Task: estimate the DD-PBE0 on HSE06 geometries result for a C-vacancy complex in Si-I (charge +1, spin 1/2, about C3v symmetry, nucleus: Si with 4 Si at 2.35 to 2.36 Å, 6.16 Å from the atom with the most spin, mean of 3 alike) (remark: sensitive to the k-mesh).
Answer: integrated spin magnetization in the atom's Voronoi volume 0.008 electrons